[Boltzmann equation in the hybrid HSE06] As1 Sc1 Te1 (#62): relative coherence contribution to the lattice thermal conductivity at 300 K (BTE, HSE06) = 3.23 %, κL anisotropy (max/min) at 300 K from the HSE06 phonon BTE = 1.59, HSE06 Boltzmann-transport lattice thermal conductivity κl along the poorest-conducting direction at 300 K = 4.07 W/(m K), HSE06 average phonon linewidth-to-frequency ratio at 300 K = 1.0 %, directionally averaged HSE06 κL at 300 K = 5.12 W/(m K)
[r2SCAN+rVV10] Al4 O8 Si1 (#2): volume per atom = 10.7 Å3/atom